Computed values

Calculations on Sb_Ca⁰ in monoclinic Ca2Pd3Sb2 (C2/m) (simulation box of 28 atoms) with HSE12s yield a density of states within about 0.4 eV of the Fermi level of 0.286 states/eV per atom.

Calculations on trigonal Ba3Hf2BiO9 (P-3) with HSE (remark: doubtful: the average over energy may be far from the value at the Fermi level itself, and can even change the other way) yield a density of states within about 0.4 eV of the Fermi level of 0.181 states/eV per atom.

Calculations on V_Ag⁰ (14-fold site) in tetragonal Sc4ZrAg3 (P4/mmm) (simulation box of 32 atoms) with r²SCAN yield a density of states within about 0.4 eV of the Fermi level of 1.029 states/eV per atom.

Calculations on V_Ag⁰ (site 1 of 2) in tetragonal Mg5LaAg4 (P4/mmm) (simulation box of 40 atoms) with r²SCAN yield a density of states within about 0.4 eV of the Fermi level of 0.437 states/eV per atom.

Calculations on a neutral La vacancy in LaAlGe (P-6m2) (24-atom cell) with rev-vdW-DF2 yield a density of states within about 0.4 eV of the Fermi level of 0.403 states/eV per atom.

Calculations on ZrTaAu8 (Cmmm) with r²SCAN yield a density of states within about 0.4 eV of the Fermi level of 0.487 states/eV per atom.

Calculations on H_i⁰ in rhombohedral Y4RuIr2 (R-3m) (simulation box of 28 atoms) with rev-vdW-DF2 yield a density of states within about 0.4 eV of the Fermi level of 0.494 states/eV per atom.

With vdW-DF-C09, we obtain for a neutral O vacancy (site 1 of 3) in Ba3Mn2CoO9 (R3m) (30-atom cell) a density of states within about 0.4 eV of the Fermi level of 0.320 states/eV per atom, a net spin moment of the cell of 0.002 μB and a largest spin moment on one atom of 2.437 μB.

Calculations on As_Pb (9-fold site) in orthorhombic Sr5Pb3F (Fmmm) (1-in-12 replacement) with r2SCAN+SOC yield a density of states within about 0.4 eV of the Fermi level of 0.426 states/eV per atom.

Calculations on monoclinic Co3NiCu10 (C2) with HSE yield a density of states within about 0.4 eV of the Fermi level of 0.271 states/eV per atom, a spin polarisation near the Fermi level of -14.67 % and a largest spin moment on one atom of 1.976 μB.

With GGA-PBEsol, we obtain for Ge_Si (next to 5 Si, 1 V and 4 W) in tetragonal VWSi4 (P4/mmm) (1-in-16 replacement) a density of states within about 0.4 eV of the Fermi level of 0.311 states/eV per atom.

With r²SCAN, we obtain for a neutral Al vacancy in Sc2Ga2Al (P4/mbm) (30-atom cell) a density of states within about 0.4 eV of the Fermi level of 0.478 states/eV per atom.

With GGA-PBEsol, we obtain for Ni_Pt in monoclinic PtPdF5 (C2/c) (1-in-4 replacement) a density of states within about 0.4 eV of the Fermi level of 0.390 states/eV per atom, a spin polarisation near the Fermi level of -3.26 %, a net spin moment of the cell of 1.975 μB and a largest spin moment on one atom of 1.530 μB.

Calculations on a neutral Sr vacancy in Sr2CoCuP2 (P-6m2) (24-atom cell) with r²SCAN yield a density of states within about 0.4 eV of the Fermi level of 0.286 states/eV per atom, a spin polarisation near the Fermi level of -15.62 % and a largest spin moment on one atom of 1.688 μB.

With r²SCAN, we obtain for B_i⁰ in orthorhombic ZrIrGa2 (Cmcm) (simulation box of 32 atoms) a density of states within about 0.4 eV of the Fermi level of 0.368 states/eV per atom.

With r²SCAN, we obtain for Mg substituting for Sr in BaSr2Ca3 (P4/mmm) (1 in 8) a density of states within about 0.4 eV of the Fermi level of 1.353 states/eV per atom.

With HSE, we obtain for Ti substituting for Nb (site 1 of 5) in Nb14VPt (P4/mmm) (1 in 28) a density of states within about 0.4 eV of the Fermi level of 0.897 states/eV per atom.

Calculations on Mg2Sc3Hf (P4/mmm) with r2SCAN+SOC yield a density of states within about 0.4 eV of the Fermi level of 0.976 states/eV per atom.

Calculations on Zr_Hf in cubic HfSb (P2_13) (1-in-16 replacement) with HSE yield a density of states within about 0.4 eV of the Fermi level of 0.344 states/eV per atom.

With r²SCAN, we obtain for V_In⁰ (10-fold site) in trigonal Zr2In9 (P-3) (simulation box of 33 atoms) a density of states within about 0.4 eV of the Fermi level of 0.385 states/eV per atom.

With rev-vdW-DF2, we obtain for A15 Mo3Ge (Pm-3n) a density of states within about 0.4 eV of the Fermi level of 0.514 states/eV per atom.

With DFT-LDA, we obtain for V_N⁰ (site 1 of 2) in monoclinic In5N2As2Sb (Cm) (simulation box of 30 atoms) a density of states within about 0.4 eV of the Fermi level of 0.248 states/eV per atom.

With r²SCAN, we obtain for monoclinic Ca3RhSn3 (C2/m) a density of states within about 0.4 eV of the Fermi level of 0.416 states/eV per atom.

With BEEF-vdW, we obtain for Mg_Ni in tetragonal PdNiGe (P4/nmm) (1-in-8 replacement) a density of states within about 0.4 eV of the Fermi level of 0.383 states/eV per atom.